Simulation summary

Formula	Case	Theory	Remark	Zinc-67 quadrupolar coupling C_Q [MHz]	Asymmetry parameter of the nuclear quadrupole interaction
a-InGaZnO₄ cooled at a rate of 270 × 10¹² K/s	Zn atom (neighbours O at 1.92, 1.95 and 1.97 Å; H at 1.71 Å; nearest metal In at 2.90 Å; 1.71 Å from the defect) at interstitial H (charge -1; as H on metal; nearest metals Zn at 1.7 Å, In at 1.9 Å, Ga at 2.9 Å, In at 3.1 Å and Ga at 3.5 Å)	DFT-r2SCAN	such values missed their lab check; a learned potential made the glass; usually not the lowest form at this charge; includes a lasting rearrangement of the glass	14.6	0.51